MnFe2MgN (P4/mmm), +1% biaxial strain in the (001) plane / HSE / density of states within about 0.2 eV of the Fermi energy 0.265 states/eV per atom / DOS spin polarization near E_F -76.22 % / maximum site-projected spin moment 3.119 Bohr magnetons
TaCo3Al2 (P4/mmm) / HSE / density of states within about 0.2 eV of the Fermi energy 0.311 states/eV per atom
ordered TiSi0.75Ge0.25 (P2/m), +3% uniaxial strain along [100] / r2SCAN+rVV10 / density of states within about 0.2 eV of the Fermi energy 0.542 states/eV per atom
1T-vanadium(IV) sulfide (P-3m1), -1% biaxial strain in the (10-10) plane / LDA / density of states within about 0.2 eV of the Fermi energy 0.716 states/eV per atom / ⟨v_F⟩ 3.225 10⁵ m/s
ZnGaSnBi3 (Imm2), on the lattice of ZnGaSnSb3 / LDA / density of states within about 0.2 eV of the Fermi energy 0.100 states/eV per atom
rhenium triboride (R-3m), +3% biaxial strain in the (0001) plane, other dimensions held / SCAN+rVV10 / density of states within about 0.2 eV of the Fermi energy 0.342 states/eV per atom / energy relative to the unstrained structure 32.51 meV atom⁻¹ / mean biaxial stress (tension positive) 18.30 GPa
WNb2S4Se2 (P3m1), +3% biaxial strain in the (0001) plane / mBEEF / density of states within about 0.2 eV of the Fermi energy 0.705 states/eV per atom
palladium ditelluride (P-3m1), +3% biaxial strain in the (10-10) plane / r2SCAN+SOC / density of states within about 0.2 eV of the Fermi energy 0.479 states/eV per atom / ⟨v_F⟩ 5.574 10⁵ m/s / energy relative to the unstrained structure 10.35 meV atom⁻¹ / mean biaxial stress (tension positive) 2.109 GPa